Crystal & Symmetry & System & Theory & Remark & Result \\
\hline
alpha-Al$_2$O$_3$ & R$\bar{3}$c, #167 & Tc-on-Al substitution, net spin 2 μB at charge +2 and 3 μB at charge +1 & DFT-r2SCAN & this method missed its lab check & charge-state transition level (+2/+1) referenced to the VBM 0.51 eV; charge-state transition level (+2/+1) under the CBM 6.64 eV \\
amorphous oxide of Ga and Zn in the atomic ratio 1:1 & - & Ga atom (bonded to 4 O; 2.50 Å from the defect) at an O vacancy (charge 0; the missing O was bonded to 2 Ga and 1 Zn; nearest metals Zn at 1.5 Å, Ga at 1.6 Å, Ga at 2.5 Å, Zn at 3.0 Å and Ga at 3.3 Å) & HSE06 on r²SCAN geometries & such values missed their lab check; a learned potential made the glass & nuclear quadrupole coupling constant C_Q of ⁷¹Ga 20.3 MHz \\
dissociation of adsorbed HCO into adsorbed CH and O on the Al/Ru-terminated RuAl(110) surface & - & - & harmonic transition-state theory on rev-vdW-DF2 & this method missed its lab check on barriers & log10(k$_1$/s⁻¹), forward step, T = 200 °C 7.9; log10(k$_1$/s⁻¹), forward step, T = 300 °C 8.8; log10(k$_1$/s⁻¹), forward step, T = 400 °C 9.5; log10 k$_b$ (s⁻¹ per site, unit coverages) at 300 °C 0.8 \\
cubic BeCu & Pm$\bar{3}$m, #221 & in shear on (110) along [001], other stresses relaxed & DFT-r2SCAN & not checked against measurements; in r2SCAN an instability sets in before the peak & engineering shear strain γ at the ideal shear strength 24.5 % \\
amorphous Sc2O3 & - & one H2 molecule & r²SCAN on r²SCAN+rVV10 geometries & not checked against measurements; a learned potential made the glass; for the intact gas, which may also react with the glass; in some cells the top is approximate, as no saddle converged, or a lower path may be missing & gas permeation barrier, taken as the maximum insertion energy along the easiest path through the glass with respect to the free gas (median of 5 supercells) 2.03 eV; activation energy for diffusion, from the most stable site to the top of the easiest path through the glass (median of 5 cells) 1.35 eV \\
diamond cubic Si & Fd$\bar{3}$m, #227 & As-Pt pair (As$_\text{Si}$–Pt$_\text{Si}$), net spin 0 μB at charge +1 and 1 μB at charge 0 & DFT-r2SCAN & such barriers missed their lab check, and real ones can be far lower & Marcus electron-capture barrier, q = +1 0.21 eV; Marcus hole-capture barrier, q = 0 0.27 eV \\
(101) surface of α-cristobalite SiO$_2$ with 4.9 Q³ silanols/nm² & - & band of the scissor of CH2 bonded to C and N (mixed with the antisymmetric deformation of CH3 bonded to C; one mode per cell) at the reacting site before the step O-Hf(NEtMe)(OH)2* + H2O → O-Hf(OH)3* + HNEtMe (earlier: Hf(NEtMe)4 binds at O-H and loses NEtMe as HNEtMe, then H2O replaces the grafted group's NEtMe with OH, releasing HNEtMe (twice)), 1.6 nm² cell & DFT-PBEsol & not checked against measurements & integrated IR absorption intensity per cell, polarised along the surface normal 0.9 km/mol \\
a-In–Ga–Zn–O with cation ratio In:Ga:Zn = 2:3:1 & - & In atom (neighbours O at 2.09, 2.10, 2.11 and 2.25 Å; nearest metal Ga at 3.24 Å; 2.02 Å from the defect) with the most spin in its sphere at an O vacancy with one H 3.0 Å away (charge 0; as H on metal; the missing O was bonded to 2 In, 1 Ga and 1 Zn; the metals nearest to the vacant site are In at 1.9 Å, In at 2.0 Å, In at 2.6 Å, In at 2.9 Å and In at 3.4 Å) & DFT-r2SCAN & not checked against measurements; a learned potential made the glass; the structure isn't a minimum in HSE06; this method's Ga and In couplings were 30 to 70% too small in two measured radicals; the isotropic part lacks core polarization; this form is never the stable one in HSE06 & isotropic ¹¹⁵In HFCC 1986 MHz; ¹¹⁵In HFCC (smallest-magnitude principal component) 1937 MHz; ¹¹⁵In HFCC (intermediate-magnitude principal component) 1942 MHz; principal ¹¹⁵In hyperfine coupling constant of greatest magnitude 2079 MHz \\
intermediate in the aqueous cleavage of the Si-Si bond of SiH-Si at a corner of a ten-atom cage cut from silicon and capped with H, as on a (111) face (a cluster model of silicon) by F⁻ with NH4⁺ & - & 3 further explicit waters, etchant at 1 mol/L, its parts already together, direct path with no adduct; at this point: with the bond broken and a new group on the center & B3LYP-D4/C-PCM & - & distance between the central Si and the leaving Si 3.637 Å; d(Si–F) of the new bond 1.672 Å; entering group–reaction centre–leaving group bond angle 170 ° \\
the gas-phase protolysis Co(Me-amd)2 + HCl → Co(Me-amd)Cl + HMe-amd & - & HMe-amd: N,N'-dimethylacetamidine, Me-amd: N,N'-dimethylacetamidinate & ωB97X-D3(BJ) & - & length of the reacting Co–N bond in the first reactant 2.03 Å; MBO of the reacting Co–N bond in reactant 1 1.08; Hirshfeld charge q_Co in reactant 1 0.37 e; H–Cl interatomic distance for the bond undergoing reaction in the second reactant 1.28 Å; Mayer bond order of the second reactant's reacting hydrogen–chlorine bond 0.99 \\
neutral 180° domain wall in monolayer NbOCl$_2$ of the NbOI$_2$ type & - & at +4% strain along the metal-oxygen chain axis with the other axis held, started between two pairs of chains, two walls per 2 cells & DFT (LDA) & not checked against measurements; the wall may be at a saddle, and functionals differ widely & domain-wall energy per unit length (negative when stripes are favoured) 0.80 meV/Å; peak polar displacement between the walls normalised to that of the uniformly polarised layer 1 \\
monoclinic ZrO$_2$ & P2$_1$/c, #14 & Si-Y pair (Si$_\text{Zr}$–Y$_\text{Zr}$), charge -1 & DFT-r2SCAN & - & Bader atomic charge at a single O site (distance to defect centre: 0.5 Å) -1.51 e; Bader atomic charge at a single Zr site (distance to defect centre: 2.5 Å) 2.63 e; Bader atomic charge at a single O site (distance to defect centre: 2.6 Å) -1.31 e; Bader charge on a single O atom at 2.7 Å from the defect centre, the lower of 2 distinct values there -1.50 e; Bader charge on a single O atom at 2.7 Å from the defect centre, the higher of 2 distinct values there -1.37 e; Bader charge on a single O atom at 2.9 Å from the defect centre, the lower of 2 distinct values there -1.47 e \\